Task: estimate the r2SCAN meta-GGA result for NbO2 (niobium(IV) oxide) (space group I4_1/amd) (under uniaxial strain of +1% in the [110] direction, other dimensions fixed).
Answer: mean distance to the nearest neighbour 2.017 Å, shortest distance from O to its first shell of neighbours 2.017 Å and longest distance from O to its first shell of neighbours 2.148 Å

Task: estimate the DFT (PBE) result for Pb2Zn2SeSTe2 (space group P3m1).
Answer: formation energy -0.42 eV/atom

Task: estimate the PET-OMat-S (machine-learned potential) result for a sheet of HfWS2Se2.
Answer: formation energy -0.90 eV/atom

Q: What does DFT (PBEsol) give for FeNi2 (space group Cmcm) (remark: doubtful: it includes the strain energy of another functional's geometry)?
A: The energy relative to the I4/mmm order is -14.13 meV/atom.